DFT results

Calculations on Hf4CN3 (C2/m, no. 12) with DFT-r2SCAN yield a density of states within about 0.4 eV of the Fermi energy of 0.255 states/eV per atom.